Calculations on Mg10ZnCdO12 (space group P-1) with PBE+D3 (remark: doubtful: it includes the strain energy of another functional's geometry) yield an excess enthalpy over a mechanical mixture of C2/m Mg5ZnO6 and C2/m Mg5CdO6 of 5.633 meV/atom.